Computed values

alpha-quartz SiO2 (P3_221, No. 154), fluorine-zirconium pair (F_i–Zr_Si), in its lowest form at each charge
functional: r²SCAN
remark: not checked against measurements
relaxation volume (charge 0): 29.6 Å³

the aqueous cleavage of the Ge-Ge bond of Ge(OH)3-GeH3 (a cluster model of germanium) by acid hydrolysis with H3O⁺, 3 further explicit waters, etchant at 1 mol/L, associative path
functional: PBE0-D3(BJ)/SMD//B3LYP-D4
remark: this method missed its lab check; probably too high, as the hydronium must stay beside the bond; ωB97M-V's barriers for Ge and SiGe are far above those from measured etch rates
Gibbs energy barrier at 25 °C (largest rise from the reactants or any minimum reached first): 201.0 kJ/mol
log10 of the Eyring rate per bond in s⁻¹ (25 °C, 1 mol/L of etchant): -22.4

monoclinic ZrO2, technetium substituting for zirconium (Tc_Zr), charge 0, spin 3/2, about C1 symmetry, nucleus: Zr with 7 O at 2.06 to 2.29 Å, 3.36 Å from the atom with the most spin
functional: DD-PBE0 on HSE06 geometries
remark: hardly checked against measurements for such a metal; the isotropic part lacks core polarization
axial ⁹¹Zr hyperfine coupling b (A∥ = a + 2b): -0.49 MHz

borosilicate glass with four B to 15 Si (modelled as Si30B8O72), reaction Si-O + H2 → Si-H + H-O of one molecule with one Si-O bond, at one 1.62 Å bond picked for a low transition state, with the attacked Si bonded to 4 O, and the leaving O to 1 B and 1 Si at an angle of 136° to the bond
functional: rev-vdW-DF2 on r²SCAN+rVV10 geometries
remark: not checked against measurements; the glass is a bond-switching model
energy of the molecule beside the bond before it reacts (relative to the free gas and the empty glass): -0.14 eV

alpha-Al2O3 (R-3c, No. 167), rhenium substituting for aluminum (Re_Al), charge +1, spin 3/2, about C3 symmetry, nucleus: O with 3 Al at 1.86 to 2.01 Å and 1 Re at 1.98 Å, 1.98 Å from the atom with the most spin, mean of 3 alike
functional: HSE
isotropic ¹⁷O hyperfine coupling a: -1.72 MHz
axial ¹⁷O hyperfine coupling b (A∥ = a + 2b): 3.29 MHz
net spin on the atom (in its Voronoi cell): 0.129 electrons
net s spin on the atom (in its PAW sphere): 0.001 electrons
net p spin on the atom (in its PAW sphere): 0.058 electrons

aqueous conversion of [Ce(C2F3O2)(H2O)8]²⁺ (tricapped trigonal prismatic, doublet, ligand bound by 1 carboxyl O) to [Ce(C2F3O2)(H2O)6]²⁺ (square antiprismatic, doublet, ligand bound by 2 carboxyl O), balanced by liquid water; ligand, in any protonation state: trifluoroacetate
functional: ωB97M-V/SMD//B3LYP-D4 with no outer waters
remark: not checked against measurements
standard Gibbs energy change at 25 °C: 6.7 kJ/mol

Ru (P6_3/mmc, No. 194), scandium diffusing by the vacancy mechanism, on Ru's site, paired with a vacancy of Ru
functional: r²SCAN
Bader charge of Sc (at the transition state): 1.51 e
magnetic moment of Sc (at the transition state): 0 μB
relaxation volume (at the transition state): 3.2 Å³
shortest Sc-Ru distance (at the transition state): 2.64 Å

a Ge dangling bond (backed by two Ge and one Si) near the interface of SiO2 on relaxed Si0.25Ge0.75(001), 0.5 Å into the Si0.25Ge0.75 from interface 2, total charge +1, reaction: Ge-H → bare Ge + H in a nearby bond
functional: HISS
remark: one path at one site in one model; more than one step, with one saddle converged; a carrier stays in the bands, so the reacting atoms have another charge; the same calculation in HSE06 missed its lab check
forward barrier: 2.38 eV
reverse barrier: 0.79 eV

reaction Rh(acac)(cod)* + O* → Rh(cyclo[CH2CH2CHCHCH2CHCHCH])(acac)* + OH* on Rh(211) precovered with 7.9 O per nm², 1.78 nm² cell, acac: acetylacetonate, cod: 1,5-cyclooctadiene
functional: harmonic transition-state theory on optB88-vdW//rev-vdW-DF2
remark: the same calculation in rev-vdW-DF2 missed its lab check on clean surfaces' barriers; the surface itself rearranges; the layer rearranges into a higher form than its reference, and a lower one may exist; may be too fast, as any rise to the separated fragments isn't counted
log10 of the forward rate constant in s⁻¹ (200 °C, per site at unit coverages): -5.8
log10 of the forward rate constant in s⁻¹ (300 °C, per site at unit coverages): -2.5
log10 of the forward rate constant in s⁻¹ (400 °C, per site at unit coverages): -0.1

NiCp(NO) adsorbed on Ni/Si-terminated NiSi(111) precovered with 5.2 Cl per nm², 1.16 nm² cell
functional: rev-vdW-DF2
remark: this method missed its lab check on clean surfaces; the layer rearranges into a higher form than its reference, and a lower one may exist; the search may have missed a lower arrangement of the layer
adsorption energy (negative if bound): -1.79 eV
change in adsorption energy from the clean surface (positive if weaker): 0.98 eV

one-third dissociated H2S monolayer on zinc-blende ZnS(110) (one molecule per surface Zn, fragments SH and H), band of the free S-H stretch of weakly hydrogen-bonded SH2 bonded to Zn (one mode per cell) at the reacting site after the step S-H* + HfCl4 → S-HfCl3* + HCl, 1.2 nm² cell
functional: r²SCAN+rVV10
remark: the product may have lower forms
harmonic wavenumber: 2653 cm-1
harmonic wavenumber with D in place of H: 1905 cm-1

amorphous ternary oxide containing gallium and zinc in a mole ratio of 5 to 1, O atom (bonded to 3 Ga and 1 Zn; to 2 Ga and 1 Zn without the defect; 2.54 Å from the defect) at an O vacancy with one H 2.0 Å away (charge -1; as H on metal; the missing O was bonded to 3 Ga; the metals nearest to the vacant site are Ga at 1.2 Å, Ga at 1.5 Å, Ga at 2.9 Å, Ga at 3.3 Å and Ga at 3.5 Å)
functional: r²SCAN
remark: not checked against measurements; a learned potential made the glass; metals trap two of the electrons; includes a lasting rearrangement of the glass; without the cell's charged background, about 0.2 eV higher per unit of positive charge; with the core hole its sign may differ
initial-state O 1s binding-energy shift (relative to its element's mean in the defect-free film): 0.41 eV
initial-state O 1s binding-energy shift (relative to the same atom without the defect): 0.95 eV

interstitial Tl in porous organosilicate glass (SiCOH) (methyl:Si ratio 2:3), charge +2, Fermi level at mid-gap, mean over cells' lowest sites
functional: DD-PBE0 on r²SCAN geometries
remark: not checked against measurements; the glass is a bond-switching model
solution energy (against a free Tl atom): 1.30 eV

low-density a-InGaZnO4 model with ρ = 5.24 g·cm⁻³, O atom (neighbours Zn at 1.95 Å (which has 3 O), Ga at 1.97 Å (5 O), Zn at 2.02 Å (5 O), In at 2.26 Å (4 O); H at 2.12 Å; 2.12 Å from the defect) at an O vacancy with one H 3.9 Å away (charge 0; as H on metal; the missing O was bonded to 1 In, 2 Ga and 1 Zn; the metals nearest to the vacant site are In at 2.0 Å, Zn at 2.3 Å, Zn at 2.4 Å, In at 2.6 Å and Zn at 3.5 Å)
functional: LAK on r²SCAN geometries
remark: not checked against measurements; a learned potential made the glass; it may ionize in a larger cell; this form is never the stable one in HSE06
isotropic ¹⁷O hyperfine coupling: -81.0 MHz
principal ¹⁷O hyperfine value (smallest in size): -71.0 MHz
principal ¹⁷O hyperfine value (middle in size): -71.0 MHz
principal ¹⁷O hyperfine value (largest in size): -100 MHz

HfSSe stacked AbC AcB on a ZrS2 layer, its Se side down and S side up (Se-Hf-S), sites lettered from the bottom, anions in capitals, strained to a common lattice
functional: rev-vdW-DF2 with spin-orbit coupling
remark: not checked against measurements
valence band maximum relative to the vacuum above (at Γ): -5.746 eV
share of the valence band maximum on layer 1 from the bottom: 0.00 %
share of the valence band maximum on layer 2 from the bottom: 100 %
conduction band minimum relative to the vacuum above (at M): -5.389 eV
share of the conduction band minimum on layer 1 from the bottom: 99 %
share of the conduction band minimum on layer 2 from the bottom: 1 %

diamond cubic Si (Fd-3m, No. 227), carbon-platinum pair (C_i–Pt_Si), net spin 1 μB at charge +1 and 0 μB at charge 0, in a metastable form at charge 0
functional: DD-r²SCAN + one-dimensional multiphonon theory with HSE06 coupling
remark: the same atoms are lower as another defect; a lower electronic state was found; other routes probably dominate; such values missed their lab check badly, and real capture can be far faster
direct multiphonon capture cross-section at 300 K (hole capture at charge 0): 9.6e-20 cm²

amorphous In-Ga-Zn oxide (In:Ga:Zn = 2:3:1), Ga atom (bonded to 4 O; 3.11 Å from the defect) at interstitial H (charge -1; as H on metal; nearest metals Ga at 1.5 Å, Ga at 2.4 Å, Ga at 2.8 Å, Ga at 3.1 Å and Ga at 3.3 Å)
functional: HSE06 on r²SCAN geometries
remark: such values missed their lab check; a learned potential made the glass; usually not the lowest form at this charge; includes a lasting rearrangement of the glass
quadrupole coupling C_Q of ⁷¹Ga: -20.1 MHz

clean Al(111), C atom (bonded to 2 F and C, and to Al of the surface; one of 2 alike) of intact adsorbed hexafluorobutadiene, coverage 0.91 per nm²
functional: r²SCAN on r²SCAN+rVV10 geometries
remark: at best metastable, as a reacted form is lower
Bader charge of C (ground state): 0.65 e
Bader charge of C (with the core hole, counting its charge): 0.04 e
adsorbate's gain of Bader electrons with the core hole (which overstates the charge transfer): 0.51

clean W(110), surface W atom (bonded to 10 W, and to C and O of the adsorbate; 0.1 Å above the adsorbate-free surface's top heavy atom) beside the adsorbed product of the step Cu(acac)2 → Cu(acac)* + acac*, coverage 0.88 per nm²
functional: r²SCAN+rVV10
remark: the product may have lower forms
shortest bond length W-W: 2.71 Å
longest bond length W-W: 3.27 Å
bond length W-C (to the adsorbate): 2.17 Å
bond length W-O (to the adsorbate): 2.35 Å

the reaction ScCp2Cl* → ScCp2* + Cl* on Al/Sc-terminated Al3Sc(111) precovered with 10.3 Sc per nm², 2.03 nm² cell
functional: harmonic transition-state theory on RPBE//rev-vdW-DF2
remark: the program warned about an electronic state; an adsorbed state may be short-lived; it may split as it lands; may be too fast, as any rise to the separated fragments isn't counted
log10 of the forward rate constant in s⁻¹ (200 °C): 11.6
log10 of the forward rate constant in s⁻¹ (300 °C): 11.8
log10 of the forward rate constant in s⁻¹ (400 °C): 11.9

wurtzite GaN (P6_3mc, No. 186), calcium-aluminum pair (Ca_Ga–Al_Ga), charge 0, spin 1/2, about C1 symmetry, nucleus: Ga with 4 N at 1.92 to 1.98 Å, 1.98 Å from the atom with the most spin
functional: r²SCAN on HSE06 geometries
quadrupole coupling eQVzz/h of ⁶⁹Ga: 21.5 MHz
net spin on the atom (in its Voronoi cell): -0.006 electrons

atomic Cl adsorbed on Al/Rh-terminated RhAl(110) precovered with 7.9 CH per nm², 1.01 nm² cell
functional: rev-vdW-DF2
remark: the surface itself rearranges; the search may have missed a lower arrangement of the layer
shortest bond from adsorbate Cl to surface Al: 2.17 Å

Ge(110), with one H on each top Ge atom, etch step (*Ge)(*GeH)2GeH + Br(g) → (*Ge)(*GeH)2Ge• + HBr(g) (Br• taking H), 1.36 nm² cell
functional: r²SCAN+rVV10
remark: other bonds change too; without the halogen atom's spin-orbit coupling
zero-point correction to the reaction energy (from the separated reactants to the separated products): -0.04 eV

reaction SiH2Cl2* → SiHCl2* + H* on Si-terminated CoSi2(111) precovered with 2.7 Me-amd per nm², 1.49 nm² cell, Me-amd: N,N'-dimethylacetamidinate
functional: RPBE//rev-vdW-DF2
remark: the layer has a lower arrangement that the search missed; the clean surface's cell may differ in width; the clean surface's value is doubtful; it binds differently on the clean surface
energy of the transition state less that on the clean surface, both relative to the gas: 0.24 eV

gaseous RuCpCl(CO), name: carbonylchloro(cyclopentadienyl)ruthenium
functional: binary-encounter-Bethe (BEB) theory on G0W0 levels//ωB97X-D3(BJ)
remark: not checked against measurements
electron-impact ionization rate coefficient (Maxwellian electrons, kT = 2 eV): 1e-15 m³/s
electron-impact ionization rate coefficient (Maxwellian electrons, kT = 3 eV): 6.9e-15 m³/s
electron-impact ionization rate coefficient (Maxwellian electrons, kT = 5 eV): 3.8e-14 m³/s
electron-impact ionization rate coefficient (Maxwellian electrons, kT = 10 eV): 1.8e-13 m³/s

beta-Ga2O3, lithium-iron pair (Li_i–Fe_Ga), charge +1, spin 5/2, on the Ga site with 6 O at a mean 2.00 Å, about C1 symmetry, nucleus: O with 2 Ga at 1.83 to 1.96 Å and 1 Fe at 1.94 Å, 1.94 Å from the atom with the most spin
functional: HSE
principal ¹⁷O hyperfine value (smallest in size): -9.59 MHz
principal ¹⁷O hyperfine value (middle in size): -12.5 MHz
principal ¹⁷O hyperfine value (largest in size): -18.8 MHz
core-polarization part of the isotropic ¹⁷O hyperfine coupling: 3.91 MHz

V_O defect in amorphous SnO2, mean over sites, Fermi level at the conduction band minimum, against ½O2
functional: DD-PBE0
remark: a learned potential made the glass; not checked against measurements; some of its traps are shallow in r2SCAN, and may ionise in a larger cell; at some sites another trap is over 1 eV lower
formation energy (charge 0): 3.12 eV

Mo2C (Pbcn, No. 60), V_Mo–B complex, B next to 1 C and 4 Mo
functional: r²SCAN+rVV10 on rescaled r²SCAN geometries
remark: not checked against measurements
binding energy of interstitial B to the vacancy (positive if they attract, without zero-point energy): 0.91 eV
binding energy of interstitial B to the vacancy (positive if they attract, with zero-point energy from r2SCAN): 0.93 eV

LaCl3(10-10), reaction La(SCH3)3* → La vacancy + La(SCH3)3(g) at a top La atom (originally bonded to 8 Cl), 1.96 nm² cell
functional: ωB97M-V//r²SCAN+rVV10
remark: not checked against measurements
desorption energy of the etch product: 6.70 eV

ordered Hf0.5Zr0.5O2 (Cmmm, No. 65), scandium substituting for zirconium (Sc_Zr)
functional: DD-RSH-CAM
remark: the carriers may be the host's own; a charge may not be stable; this method missed its lab check
highest stable charge: 1 e

amorphous In-Zn oxide (In:Zn = 5:1), O atom (bonded to 3 In; 3.53 Å from the defect) at interstitial H (charge +1; as a hydroxyl; nearest metals Zn at 2.5 Å, In at 2.6 Å, In at 2.7 Å, In at 2.9 Å and In at 3.1 Å)
functional: LAK on r²SCAN geometries
remark: such values missed their lab check; a learned potential made the glass
quadrupole coupling C_Q of ¹⁷O: 2.92 MHz

H in place of one Co atom 0.1 Å below the Co/Si-terminated CoSi(100) surface, H sits at the side of the vacancy, whose formation is included
functional: BEEF-vdW on rescaled rev-vdW-DF2 geometries
remark: the same calculation in rev-vdW-DF2 missed its lab check on pure metals; the clean slab may be magnetic
substitution energy (H taken from gaseous ½ H2, Co returned to ferromagnetic solid Co): 0.62 eV